Simulation summary

| Compound | Functional | Remark | Result |
|---|---|---|---|
| Hf₀.₅₁Y₀.₂₈Al₀.₂₁O₀.₇₅N₀.₆₇ glass | r2SCAN+rVV10 | a learned potential made the glass | harmonic heat capacity (500 K) 0.375 J/(g K); harmonic heat capacity (600 K) 0.388 J/(g K) |
| SnO₂/ZnO/Ga₂O₃-doped In₂O₃ glass (10.8 mol% SnO₂, 9 mol% ZnO and 4.5 mol% Ga₂O₃) | r2SCAN+rVV10 | a learned potential made the glass | harmonic heat capacity (100 K) 0.168 J/(g K); harmonic heat capacity (150 K) 0.243 J/(g K); harmonic heat capacity (200 K) 0.300 J/(g K); harmonic heat capacity (250 K) 0.340 J/(g K); harmonic heat capacity (300 K) 0.369 J/(g K); harmonic heat capacity (400 K) 0.404 J/(g K) |
| SiO₂-Y₂O₃-Al₂O₃ glass (24.3 mol% Y₂O₃ and 10.8 mol% Al₂O₃, balance SiO₂) | r2SCAN+rVV10 | a learned potential made the glass | harmonic heat capacity (100 K) 0.221 J/(g K); harmonic heat capacity (150 K) 0.344 J/(g K); harmonic heat capacity (200 K) 0.443 J/(g K); harmonic heat capacity (250 K) 0.522 J/(g K); harmonic heat capacity (300 K) 0.585 J/(g K); harmonic heat capacity (400 K) 0.675 J/(g K) |
| amorphous Co59Fe28Y13 | r²SCAN | a learned potential made the glass | harmonic heat capacity (500 K) 0.392 J/(g K); harmonic heat capacity (600 K) 0.395 J/(g K) |
| SiO₂-Al₂O₃-Y₂O₃ glass (25.7 mol% Al₂O₃ and 21.3 mol% Y₂O₃, balance SiO₂) | r2SCAN+rVV10 | a learned potential made the glass | harmonic heat capacity (500 K) 0.771 J/(g K); harmonic heat capacity (600 K) 0.811 J/(g K) |
| Si₀.₆₆N₀.₃₄ glass (3.3 g/cc) | r2SCAN+rVV10 | a learned potential made the glass; the glass is under strong stress | harmonic heat capacity (100 K) 0.223 J/(g K); harmonic heat capacity (150 K) 0.379 J/(g K); harmonic heat capacity (200 K) 0.510 J/(g K); harmonic heat capacity (250 K) 0.614 J/(g K); harmonic heat capacity (300 K) 0.697 J/(g K); harmonic heat capacity (400 K) 0.814 J/(g K) |
| TiO₂-WO₃-SiO₂ glass (24 mol% WO₃ and 9 mol% SiO₂, balance TiO₂) | r2SCAN+rVV10 | a learned potential made the glass | harmonic heat capacity (500 K) 0.609 J/(g K); harmonic heat capacity (600 K) 0.634 J/(g K) |
| Al₂O₃-SiO₂-CaO glass (35.1 mol% SiO₂ and 12.2 mol% CaO, balance Al₂O₃) | r2SCAN+rVV10 | a learned potential made the glass | harmonic heat capacity (100 K) 0.241 J/(g K); harmonic heat capacity (150 K) 0.408 J/(g K); harmonic heat capacity (200 K) 0.552 J/(g K); harmonic heat capacity (250 K) 0.671 J/(g K); harmonic heat capacity (300 K) 0.766 J/(g K); harmonic heat capacity (400 K) 0.902 J/(g K) |